Simulation summary

When ZnGa5Al6 intermetallic [C2/m] is calculated with DFT-r2SCAN, the formation energy per atom is 0.1 eV atom⁻¹.
When scandium neptunium plutonium oxide (Sc2NpPuO8) [Cmmm] is calculated with DFT-r2SCAN, the site-projected magnetic moment of Np is 1.11 μ_B and the site-projected magnetic moment of Pu is 3.43 μ_B.
When CaLaPtGa [Amm2] is calculated with DFT-r2SCAN, the L* (CIELAB colour) is 76, the a* is 7, the CIELAB b* is 7 and the metric chroma C*_ab is 10.
We ran r²SCAN+rVV10 on titanium vanadium telluride (TiV2Te6) [P-1] and found that its Ti 3d partial density of states at the Fermi level per eV per Ti atom is 0.31, its V 3d partial density of states at the Fermi level per eV per V atom is 0.71, its Te 5s partial density of states at the Fermi level per eV per Te atom is 0.003 and its Te 5p partial density of states at the Fermi level per eV per Te atom is 0.17.
When PdAg2Au3 intermetallic [Fddd] is calculated with DFT-r2SCAN, the D(E_F) is 0.26 per eV per atom.
When barium zinc gallium germanide (Ba2Zn4Ga3Ge) [P-4m2] is calculated with DFT-r2SCAN, the volume is 22 Å³/atom.
We ran DFT-r2SCAN on IrPt [R-3m] and found that its plasma energy ħω_p is 7.80 eV, its Fermi velocity v_F (rms) is 5.24 ×10⁵ m/s, its ρλ is 4.66 ×10⁻¹⁶ Ω m², its lowest free-carrier plasma energy is 6.81 eV, its maximum plasma frequency is 8.25 eV and its ρλ product along the best axis is 4.16 ×10⁻¹⁶ Ω m².
We ran DFT-r2SCAN on AgNiTe2 [R-3m] and found that its formation energy per atom is -0.1 eV atom⁻¹.
We ran DFT-r2SCAN on the 155Gd Mössbauer spectrum of Gd2Cu2O2SeS [P4mm] and found that its average Mössbauer isomer shift (IS) referenced to a source in a matrix of SmPd3 is 0.52 mm/s.
When zirconium copper arsenide (Zr4CuAs) [P4/mcc] is calculated with DFT-r2SCAN, the zirconium electric field gradient (V_zz) is 4.97 ×10²¹ V/m², the electric field gradient asymmetry η at the zirconium nucleus is 0.27, the magnitude of the Zr quadrupole coupling constant is 21.1 MHz, the highest-frequency Zr NQR line is 6.26 MHz, the copper electric field gradient (V_zz) is 3.36 ×10²¹ V/m² and the electric field gradient asymmetry η at the copper nucleus is 0.00.
We ran r²SCAN+rVV10 on Pb3HgI6Br2 [C2/m] and found that its volume is 40 Å³/atom.
When Y2Ag3 intermetallic [Fdd2] is calculated with DFT-r2SCAN, the free-carrier plasma energy without interband screening is 2.73 eV, the minimum principal-axis bare plasma energy ħω_p,min is 2.58 eV, the energy of the lowest plasmon mode is 10.15 eV, the −Re(ε)/Im(ε) at a wavelength of 633 nm is 1.0, the fraction of incident sunlight absorbed by an opaque specimen is 32 % and the visible light transmission (VLT) through a 10 nm film is 38 %.
We ran DFT-r2SCAN on Mg2Pt3In intermetallic [P-3m1] and found that its formation energy per atom is -0.8 eV atom⁻¹.
We ran r²SCAN+rVV10 on cesium copper indium chloride (CsCuInCl6) [C2] and found that its electron effective mass m* is 10.00 m0.
When TlScGeI6 [P312] is calculated with r²SCAN+rVV10, the m_h (∥ ab) is 1.9 m0 and the m*_h,∥c is 2.9 m0.
When barium gold phosphide (Ba3AuP) [P2_1/m] is calculated with r²SCAN+rVV10, the worst-axis resistivity scaling figure of merit ρ_0 × λ is 89.5 ×10⁻¹⁶ Ω m².